First-principles data

## orthorhombic MoSTe (Pnma, no. 62), Sb_Te, 1 in 8
r²SCAN+D3(BJ) results
cell parameter a: 13.81 angstrom
b-axis lattice constant: 3.319 angstrom
c: 5.746 angstrom
mean dopant–neighbour distance over the 3 closest atoms: 2.768 angstrom
change in cell volume per atom: -1.087 %

## rhombohedral Zn2Cu7Ca3 (R-3m, no. 166)
r2SCAN meta-GGA results
cell parameter a: 5.195 angstrom
c: 25.05 angstrom
density ρ: 5.921 g/cm³
mean nearest-neighbour (NN) spacing: 2.642 angstrom
mean bond length at the Zn site for 6-fold coordination: 2.539 angstrom

## tetragonal SnGa3Pd4Ca2 (P-4m2, no. 115)
r2SCAN meta-GGA results
cell parameter a: 4.385 angstrom
c: 10.24 angstrom

## orthorhombic ordered In0.25Al0.75As0.25Sb0.75 (Amm2, no. 38)
r2SCAN meta-GGA results
cell parameter a: 4.360 angstrom
b-axis lattice constant: 8.681 angstrom
c: 12.30 angstrom

## monoclinic CuScBaTe3 (P2_1/m, no. 11)
r2SCAN meta-GGA results
cell parameter a: 9.142 angstrom
b-axis lattice constant: 4.325 angstrom
c: 9.762 angstrom

## monoclinic WSrO4 (C2/c, no. 15), Sc_Sr, 1 in 4
r2SCAN meta-GGA results
cell parameter a: 7.365 angstrom
b-axis lattice constant: 11.50 angstrom
c: 5.221 angstrom
mean dopant–neighbour distance over the 8 closest atoms: 2.314 angstrom
change in cell volume per atom: -8.624 %

## monoclinic AgNi3Co4 (P2/m, no. 10)
r2SCAN meta-GGA results
cell parameter a: 4.453 angstrom
b-axis lattice constant: 2.520 angstrom
c: 8.372 angstrom

## monoclinic ZnCu2SiSe2Te2 (C2, no. 5)
r2SCAN meta-GGA results
cell parameter a: 12.78 angstrom
b-axis lattice constant: 5.761 angstrom
c: 5.736 angstrom
lattice parameter β (conventional cell): 115.9 °

## SnGe2Si5 (Pm), C substituting for Ge (next to 3 Si and 1 Sn), 1 in 8
r2SCAN meta-GGA results
cell parameter a: 6.823 angstrom
b-axis lattice constant: 3.922 angstrom
c: 6.820 angstrom
mean dopant–neighbour distance over the 4 closest atoms: 2.072 angstrom
change in cell volume per atom: -3.947 %

## triclinic ordered Ga0.4Al0.6As0.2Sb0.8 (P1, no. 1), Zn_Al (site 2 of 3), 1 in 12
r2SCAN meta-GGA results
cell parameter a: 4.271 angstrom
b-axis lattice constant: 6.061 angstrom
c: 11.35 angstrom
mean dopant–neighbour distance over the 4 closest atoms: 2.581 angstrom
change in cell volume per atom: -0.368 %

## γ-WO3, Ga_W (site 1 of 2), 1 in 8
DFT (PBEsol) results
cell parameter a: 7.621 angstrom
b-axis lattice constant: 7.658 angstrom
c: 10.77 angstrom
mean dopant–neighbour distance over the 6 closest atoms: 1.947 angstrom
change in cell volume per atom: 1.322 %

## orthorhombic WDyB4 (Pbam, no. 55)
DFT (PBEsol) results
cell parameter a: 5.983 angstrom
b-axis lattice constant: 11.59 angstrom
c: 3.563 angstrom
density ρ: 10.48 g/cm³
mean nearest-neighbour (NN) spacing: 2.010 angstrom
shortest interatomic distance: 1.759 angstrom

## trigonal ordered Ba0.5Sr0.5PdGa (P-3m1, no. 164), Sn_Ga, 1 in 8
r2SCAN meta-GGA results
cell parameter a: 4.397 angstrom
c: 9.435 angstrom
mean dopant–neighbour distance over the 3 closest atoms: 2.686 angstrom
change in cell volume per atom: 1.859 %

## trigonal NbTaTi (P3m1, no. 156)
r2SCAN meta-GGA results
cell parameter a: 4.639 angstrom
c: 2.847 angstrom

## HfTiPt2Se8 (P2/m)
r²SCAN+D3(BJ) results
cell parameter a: 6.378 angstrom
b-axis lattice constant: 3.684 angstrom
c: 11.52 angstrom

## rhombohedral NiTe (R3m, no. 160)
r²SCAN+D3(BJ) results
cell parameter a: 3.809 angstrom
c: 19.77 angstrom
density ρ: 7.475 g/cm³
mean nearest-neighbour (NN) spacing: 2.461 angstrom
mean interlayer spacing ⟨d⟩: 6.589 angstrom
measured: NiTe (NiAs type, P63/mmc): density 8.08 g/cm³ (powder, pycnometry)